DFT results

Calculations on a substrate-free HfO<sub>2</sub> film 8 cation layers thick, cut parallel to the (-101) plane of the monoclinic P21/c crystal (1 NH<sub>3</sub>(ads) per side per cell, cell area 35 Å²) with one-shot HSE06 on r2SCAN+rVV10 orbitals and geometries (remark: not checked against measurements; sensitive to the arrangement of H; the k-mesh can miss a band edge) yield an electron affinity (E<sub>vac</sub> − bulk E<sub>C</sub>), higher-E<sub>vac</sub> face of 1.37 eV and a χ (bulk CBM, lower-E<sub>vac</sub> side) of 0.59 eV.
Calculations on a polar o-phase (Pca21) ZrO<sub>2</sub> (111) film with 2 layers of metal ions and vacuum on both sides (P ∥ c, 4 H<sub>2</sub>O(ads) per face, 46 Å² cell) with r2SCAN+rVV10 (remark: not checked against measurements; some molecules are loosely bound and turn easily; sensitive to the arrangement of H; the k-mesh can miss a band edge) yield an electron affinity χ of the positively poled surface, referenced to the bulk conduction band minimum of 1.40 eV and an EA (bulk band edge, negative polar face) of 1.70 eV.
Calculations on a polar o-phase (Pca21) Hf<sub>0.5</sub>Zr<sub>0.5</sub>O<sub>2</sub> (111) film with 5 layers of metal ions and vacuum on both sides (P along c, Hf and Zr ordered on alternate planes, adsorption of 1 × (F⁻ on the positive side, H⁺ on the negative side) per 45 Å²) with one-shot HSE06 on r2SCAN+rVV10 orbitals and geometries (remark: not checked against measurements; sensitive to the arrangement of H; the k-mesh can miss a band edge) yield an electron affinity χ of the positively poled surface, referenced to the bulk conduction band minimum of 2.59 eV and an EA (bulk band edge, negative polar face) of 1.40 eV.